ordered V₆Al₀.₅Ga₀.₅N (R-3) by SevenNet-0 (machine-learned potential) => energy of mixing from V6GaN and V6AlN in the R-3 structure -1.924 meV/atom